Computed values

- Al(CH2CHCH2)(CH3)2(ads) → Al(CH3)2(ads) + CH2CHCH2(ads) on mixed-terminated (Al/Ir) IrAl(110): optB88-vdW//rev-vdW-DF2 (remark: this method puts whole depositions too far uphill) reaction energy (each species adsorbed separately) -0.28 eV
- gas-phase dissociative electron attachment e⁻ + c-C3H6 → C3H5⁻ (SMILES [CH]1CC1) + H, parent molecule: cyclopropane: B2GP-PLYP-D3(BJ)//ωB97X-D3(BJ) (remark: not checked against measurements) thermochemical threshold energy at 0 K 4.27 eV
- the aqueous reaction HF + Ge(OH)2(SiH3)2 → GeF(OH)2(SiH3) + SiH4, undissociated molecules at 1 mol/L in pure water, no explicit solvent: ωB97M-V/C-PCM//B3LYP-D4 (remark: checked against only a few measurements) Gibbs energy of reaction at 25 °C -73.4 kJ/mol
- aqueous cleavage of the In-O bond of In(OH)2(H2O)-OGa(OH)2(H2O) (a cluster model of an oxide of In, Ga, Zn or Sn, such as IGZO or ITO) by oxalic acid, 3 further explicit waters, etchant at 1 mol/L, a path on which the metal first binds the new group: ωB97M-V/SMD//B3LYP-D4 (remark: this method missed its lab check; no saddle was found, so a constrained structure stands in for it; includes the metal's uptake of water; the metal may hold too few waters; forms with a further bridge, which can be much lower, were left out) Gibbs energy of the second transition state relative to the separated reactants (In-O forms, 25 °C) -45.0 kJ/mol
- bare zinc-blende ZnS(110), recoil ejection of S from the surface, kick along the outward normal to the S atom, which has 3 S-Zn bonds to the surface and lies 0.01 Å below the highest atom, 1.22 nm² cell at 0 K, one trajectory after a recoil of 7.819 eV: r2SCAN molecular dynamics kinetic energy of the S along the normal (at 7.97 fs) 7.03 eV, kinetic energy of the S along the normal (at 16.72 fs) 5.28 eV, kinetic energy of the S along the normal (at 25.25 fs) 3.64 eV, kinetic energy of the S along the normal (at 38.03 fs) 2.07 eV, kinetic energy of the S along the normal (at 54.18 fs) 1.27 eV, kinetic energy of the S along the normal (at 77.17 fs) 0.68 eV
- protonolysis reaction Co(CH2CHCH2)(CO)3(g) + HCl(g) → CoCl(CO)3(g) + CH3CHCH2(g): PBE0-D3(BJ)//ωB97X-D3(BJ) (remark: the same calculation in ωB97M-V missed its lab check on activation energies; part of the path wasn't followed, so the barrier may be higher) activation enthalpy at 298 K (from separated reactants, singlet path) 52.9 kJ/mol
- substrate-free HfO2 film with a thickness of 7 cation layers, cut parallel to the (100) plane of the polar Pca21 crystal, polar axis c, bare: r2SCAN+rVV10 (remark: this method missed its lab check) change from the bulk in the spacing between cation layers 1 and 2 (counted from the surface, mean of both faces) 1.4 %, change from the bulk in the spacing between cation layers 2 and 3 (counted from the surface, mean of both faces) 0.8 %, change from the bulk in the spacing between cation layers 3 and 4 (counted from the surface, mean of both faces) 0.4 %
- amorphous InGaZnO4 quenched at 270 K/ps, O atom (neighbours Ga at 1.89 Å (which has 4 O), Zn at 1.99 Å (4 O), Zn at 2.02 Å (4 O), Ga at 2.08 Å (5 O)), defect-free, quenched sample 8: r2SCAN ΔSCF (remark: not checked against measurements; a learned potential made the glass) core-level O 1s binding-energy shift (relative to its element's mean in the defect-free film) 0.44 eV
- splitting of surface-bound HCHO into surface-bound HCO and one hydrogen adatom on the molybdenum/silicon-terminated (110) face of tetragonal MoSi2: harmonic transition-state theory on RPBE//rev-vdW-DF2 log10 of the forward rate constant in s⁻¹ (200 °C) 8.2, log10 of the forward rate constant in s⁻¹ (300 °C) 9.1, log10 of the forward rate constant in s⁻¹ (400 °C) 9.8, log10 of the backward rate constant in s⁻¹ (300 °C, per site at unit coverages) 8.3, log10 of the reaction probability per collision from the gas (300 °C) -0.2
- monoclinic ZrO2 (P21/c), Ag on Zr's site: DD-RSH-CAM distance from the Ag atom to its nearest neighbour, O (charge -2) 2.07 Å, displacement of the Ag atom from the lattice site (charge -2) 0.52 Å, distance from the Ag atom to its nearest neighbour, O (charge -3) 2.27 Å, displacement of the Ag atom from the lattice site (charge -3) 0.12 Å
- rock salt Ga0.75Sc0.25N with O on 12.5% of the anion sites and compensating vacancies on 4.17% of the cation sites, stress-free, one quasi-random Ga34Sc12N42O6 cell: HSE06 on r2SCAN+rVV10 geometries (remark: not checked against measurements) highest filled level relative to the wurtzite phase's (aligned at the anions) 0.24 eV, lowest empty level relative to the wurtzite phase's (aligned at the anions) -0.29 eV
- methylated amorphous SiO2 with 2.8 Si-CH3/nm² and 1.4 OH/nm² (model of SiOCH), reaction O-H* + Si3H8 → O-SiH2(SiH3)* + SiH4, 1.45 nm² cell, gas at 10 Pa: transition-state theory on r2SCAN+rVV10 (remark: this method missed its lab check on sticking probabilities; one patch of a glass that a learned potential made; the slab may have a lower form; with estimated vibrations) log10 of the net rate per site in s⁻¹, ignoring competing reactions (150 °C) -15.7, log10 of the net rate per site in s⁻¹, ignoring competing reactions (250 °C) -12.8, log10 of the net rate per site in s⁻¹, ignoring competing reactions (350 °C) -10.8, log10 of the net rate per site in s⁻¹, ignoring competing reactions (450 °C) -9.4
- gaseous LuH3, name: lutetium trihydride: binary-encounter-Bethe (BEB) theory on Hartree-Fock orbitals with an ωB97M-V threshold (remark: not checked against measurements; Hartree-Fock's electronic state may differ from DFT's) total electron-impact ionization cross section at 70 eV 6.25 Å², total electron-impact ionization cross section at 100 eV 5.92 Å², total electron-impact ionization cross section at 200 eV 4.72 Å², total electron-impact ionization cross section at 500 eV 3.01 Å², total electron-impact ionization cross section at 1000 eV 2.00 Å²
- isolated Co adatom on Co(0001) with in-surface Zr at a concentration of 1/4 ML: RPBE (remark: the same calculation in r2SCAN+rVV10 missed its lab check on metal adatoms; the added element's arrangement is assumed) adsorption energy from the free atom (negative if bound) -3.898 eV
- Zr-N scission by HF2⁻ at an oxidized Zr nitride surface (aqueous, cluster model ZrF3-NHZr(OH)3), 3 further explicit waters, etchant at 1 mol/L, a path on which the metal first binds the new group: ωB97M-V/SMD//B3LYP-D4 (remark: this method missed its lab check; includes the metal's uptake of water; the metal may hold too few waters; forms with a further bridge, which can be much lower, were left out) Gibbs energy of the reactant complex relative to the separated reactants (25 °C) -139.3 kJ/mol, Gibbs energy of the first transition state relative to the separated reactants (Zr-F forms, 25 °C) -125.6 kJ/mol, Gibbs energy of the first intermediate relative to the separated reactants (with the bond whole and a new group other than water on the metal, 25 °C) -205.9 kJ/mol, Gibbs energy of the second transition state relative to the separated reactants (Zr-F forms, 25 °C) -161.1 kJ/mol, Gibbs energy of the second intermediate relative to the separated reactants (with the bond whole and a new group other than water on the metal, 25 °C) -246.9 kJ/mol, Gibbs energy of the third transition state relative to the separated reactants (Zr-N breaks, 25 °C) -162.5 kJ/mol
- β-ZrF4(100) surface, top Zr atom (originally bonded to 6 F) carrying 1 THF, 1.54 nm² cell: r2SCAN+rVV10 Bader charge of the Zr atom 2.88 e, total Bader charge of the ligands 0.14 e, outward displacement of the Zr atom 0.08 Å, length of the Zr atom's shortest bond to the surface 2.08 Å, number of the Zr atom's remaining bonds to the surface 5